Formula & Method & Remark & Thermochemical reaction threshold ΔE(0 K) [eV] \\
\hline
gas-phase dissociative ionization e⁻ + PdCp(NH2) → Pd(NH2)⁺ + Cp + 2 e⁻ & r2SCAN-D4//ωB97X-D3(BJ) & not checked against measurements & 10.24 \\
the gas-phase dissociative ionization e⁻ + VO2Cl → VO2⁺ + Cl + 2 e⁻ & ωB97M-V//ωB97X-D3(BJ) & not checked against measurements & 12.88 \\